Crystal; Symmetry; Case; Functional; Partial atomic volume of a single added B atom [Å³]; ΔM_tot of the cell on adding one B atom [μB]
orthorhombic La2NiO4; No. 64; B_i defect; r²SCAN+U; 17.5; 1
monoclinic CsC2N5; No. 15; B_i defect; r2SCAN; 30.8; 1
tetragonal ordered Mg0.2Hg0.8Te; No. 119; B_i defect; r²SCAN+rVV10; 5.7; 0.00